Simulation summary

## Heusler LuAu₂In, (110) face, film 7.4 angstroms in thickness
GGA-PBE results
calculated Eg: 0.0 eV

## Ta2VC3 [I4/mmm]
GGA-PBE results
formation energy per atom: -0.6 eV/atom

## ordered Mg₀.₂₅Zn₀.₇₅S [P3m1, no. 156]
PET-MAD-S 1.6 (machine-learned potential) results
formation energy per atom: -1.2 eV/atom

## TiO₂-II [Pbcn, no. 60], (100) face, film 4.6 angstroms in thickness
DFT-LDA results
E_surf: 1.6 J m-2
experimental value: TiO2 (rutile, P42/mnm): mean surface energy = 2.2 J/m² (anhydrous surface)

## WSeTe [P-3m1], sheet, 1 layer
DFT-LDA results
remark: doubtful
ionization energy: 5.6 eV

## Y5Ir3 [P4/ncc], La substituting for Y (10-fold site), 1 in 20
GGA-PBEsol results
remark: doubtful: it includes the strain energy of another functional's geometry
energy of substitution: 0.5 eV

## Al [Fm3̄m, no. 225], (001) face, film 10.0 angstroms in thickness
GGA-PBEsol results
remark: doubtful
electronic density of states near the Fermi level (within about 0.2 eV): 0.425 states/eV per atom

## Mg6Zn3CdO10 [Pm]
GGA-PBE results
calculated Eg: 2.3 eV

## LiAlO2 [P41212], Na substituting for Li, 1 in 8
HSE06@PBE results
calculated widest DOS gap near the Fermi level EF: 6.255 eV
calculated E_LUMO − E_HOMO: 6.255 eV

## AlN [F4̄3m, no. 216], (110) face, film 9.3 angstroms in thickness
DFT-LDA results
conduction band minimum below the vacuum level: 3.0 eV
experimental value: AlN (wurtzite, P63mc): electron affinity = 1.9 eV (298 K)

## zinc-blende InP [F4̄3m, no. 216]
MACE-MPA-0 (machine-learned potential) results
isotropic aggregate VP: 4.856 km s⁻¹
transverse acoustic velocity vT in polycrystalline form: 2.510 km s⁻¹
Debye temperature from elastic constants: 279.8 K
experimental value: longitudinal speed of sound = 5.16 km/s, transverse speed of sound = 3.1 km/s (zincblende, 300 K), Debye temperature = 424 K (zincblende, 200 K, calorimetric)

## FeSbS [P21/c], (010) surface, 8.8 Å film
DFT-LDA results
remark: doubtful
work function Φ: 4.8 eV

## NbWS₃Te [P3m1, no. 156], with +0.8% equibiaxial strain parallel to (0001) in the ordered crystal's frame
rev-vdW-DF2 results
cell length a: 3.338 angstrom
c-axis length: 12.53 angstrom

## TiSSe [P3m1, no. 156], neutral interstitial Se, 27-atom host supercell
PBE+D3(BJ) results
electronic density of states near the Fermi level (within about 0.4 eV): 0.408 states/eV per atom

## In₂Te₅ [I4/m, no. 87]
HSE06 hybrid DFT results
calculated Eg: 1.5 eV

## ZnSn₂O₅ [Cmcm, no. 63], (001) face, film 15.4 angstroms in thickness
revTPSS results
ionization energy: 6.4 eV

## Pd, slab cut parallel to the (001) plane, approximately 10 Å thick, with Au on the outermost Pd sites
GGA-PBEsol results
electronic density of states near the Fermi level (within about 0.2 eV): 1.263 states/eV per atom

## ordered Ga₀.₅Al₀.₅N [Pmn2₁, no. 31], (100) face, film 9.5 angstroms in thickness
GGA-PBE results
ionization energy: 5.8 eV

## RhSb₃ [Im3̄, no. 204], (110) face, film 16.3 angstroms in thickness
optB88-vdW results
remark: doubtful: it includes the strain energy of another functional's geometry
E_surf: 1.0 J m-2

## hcp Zn [P63/mmc], (10-10) surface, 11.3 Å film
GGA-PBEsol results
average nearest-neighbour interatomic distance: 2.586 angstrom
separation of the film's two opposite outermost atomic planes: 9.274 angstrom
smallest interatomic separation: 2.586 angstrom

## bcc Fe [Im3̄m, no. 229], (001) face, film 12.7 angstroms in thickness
MACE-MPA-0 (machine-learned potential) results
E_surf: 2.5 J m-2
experimental value: Fe (Im-3m): mean surface energy = 1.95 J/m² (in ultra high vacuum or helium)

## GaSe, neutral Ga antisite on the Se site in a sheet, 36-atom host supercell
revPBE+D3(BJ) results
remark: doubtful
M_tot per cell: 0.998 Bohr magnetons

## ordered Sn₀.₅Si₀.₅C [I4̄2d, no. 122], (110) face, film 8.4 angstroms in thickness
rev-vdW-DF2 results
conduction band minimum below the vacuum level: 5.0 eV

## Al₆C₃N₂ [R3̄m, no. 166], N-site Si, 1 out of 6
MACE-MPA-0 (machine-learned potential) results
energy of substitution: 4.7 eV

## ordered Mg₀.₈Zn₀.₂O [C2/m, no. 12]
GGA-PBE results
remark: doubtful: it includes the strain energy of another functional's geometry
formation energy per atom: -2.3 eV/atom

## ordered WS₁.₂₅Se₀.₂₅Te₀.₅ [Cm, no. 8]
r²SCAN+D3(BJ) results
cell length a: 26.51 angstrom
b-axis lattice constant: 3.269 angstrom
c-axis length: 5.661 angstrom
β angle of the conventional unit cell: 102.3 °

## scheelite-type BaWO₄, (001) face, film 12.9 angstroms in thickness
HSE06@PBE results
calculated Eg: 6.3 eV

## CsMnSb [P4/nmm]
DFT-LDA results
calculated widest DOS gap near the Fermi level EF: 0.705 eV
calculated E_LUMO − E_HOMO: 0.705 eV

## HfZrTiN3 [Imm2], (010) surface, 4.4 Å film
r2SCAN meta-GGA results
remark: doubtful: it includes the strain energy of another functional's geometry
E_surf: 1.5 J m-2

## ordered Sn₀.₅Si₀.₅O₂ [C222₁, no. 20], neutral H in an interstitial position, 24-atom cell, μi = μi(pure element)
PET-OMat-S (machine-learned potential) results
defect formation enthalpy ΔHf: 0.4 eV

## B2 RbCl, (110) face, film 13.7 angstroms in thickness
PBE+D3(BJ) results
remark: doubtful: it includes the strain energy of another functional's geometry
E_surf: 0.3 J m-2

## ordered CdS₀.₆Te₀.₄ [I4̄m2, no. 119]
PET-OMat-S (machine-learned potential) results
B0: 44 GPa